Simulation summary

formula & symmetry & case & method & remark & result \\
\hline
AlInGa4P4As2 & Cm & (100)-plane biaxial strain: -2% & DFT (r2SCAN) & doubtful & electron band mass 0.36 m_0 \\
Pb2TeS & Fmmm & - & DFT (LDA) & - & electronic DOS in a window of about ±0.2 eV centered on the Fermi energy 0.303 states/eV per atom \\
SrMg2Bi2 & P-3m1 & - & PET-OMat-S (machine-learned potential) & - & formation energy per atom -0.56 eV per atom \\
In2SbAlAs4 & P3m1 & - & DFT-PBE & - & calculated band gap 0.00 eV \\